First-principles data

| Formula | Space group | Case | Theory | Remark | Result | measured |
|---|---|---|---|---|---|---|
| PtNi₅ | #47 | ε_[001] = -3%, uniaxial | LDA | - | net magnetic moment 0.58 μB/atom | - |
| cubic GaN | - | - | B3LYP | - | theoretical smallest direct gap 2.993 eV | band gap = 3.3 eV (zincblende, 0 K) |
| MgCd2S3 | P63mc | +1% biaxial strain in the (10-10) plane | PBE | - | hole mass (harmonic mean over directions) 0.469 m_e; energy relative to the unstrained cell 1.029 meV/atom; mean in-plane stress, positive in tension 0.772 GPa | - |
| cubic BaSnO₃ | #221 | - | GW (G0W0 from PBEsol) | - | theoretical band gap 2.09 eV | band gap = 3.1 eV (perovskite) |
| alpha-Si₃N₄ | - | under biaxial strain of -2.25% in the (0001) plane | PBEsol | - | mean electron effective mass 0.70 m_e | Si3N4 (amorphous): electron mass = 0.5 m_e (film, approximate value) |
| MoSe₂ | - | atomically thin sheet, lattice parameters set to MoS₂ values | HSE06 | - | theoretical smallest direct gap 2.625 eV | - |
| Bi₂FeAlO₆ | #25 | - | vdW-DF-C09 | not the ground state; doubtful: it includes the strain energy of another functional's geometry | formation energy -1.82 eV/atom | - |
| NbRuC | #189 | - | PET-MAD-S 1.6 (machine-learned potential) | - | formation energy -0.06 eV/atom | - |
| LaIr3Si2 | P6/mmm | - | r2SCAN+rVV10 | - | formation energy -1.00 eV/atom | - |
| marcasite FeS₂ | - | under biaxial strain of +3% in the (001) plane | PBE | - | hole mass (harmonic mean over directions) 0.903 m_e; energy relative to the unstrained cell 23.06 meV/atom; mean in-plane stress, positive in tension 8.744 GPa | - |
| ordered Zn₀.₂₅Cd₀.₇₅O | #215 | +2.25% uniaxial deformation along [001], cell otherwise fixed | PBEsol+D3 | - | energy relative to the unstrained cell 3.098 meV/atom; uniaxial stress, positive in tension 2.902 GPa | - |
| Be | #194 | - | r2SCAN+rVV10 | - | lowest optical phonon at the zone centre (negative if imaginary) 475.4 cm⁻¹ | - |
| ordered MoS₁.₅Se₀.₅ | #156 | under biaxial strain of -3% in the (0001) plane | LAK | - | mean electron effective mass 0.47 m_e | - |
| MgGeSi₂O₇ | #5 | - | r2SCAN+D3(BJ) | - | theoretical band gap 5.06 eV | - |
| H₄NF-I | - | +4.5% [11̄00]/[0001] shear strain | HSE06@PBE | - | theoretical band gap 7.96 eV | - |
| LiBiO₂ | #99 | - | r²SCAN | - | mean electron effective mass 0.42 m_e | - |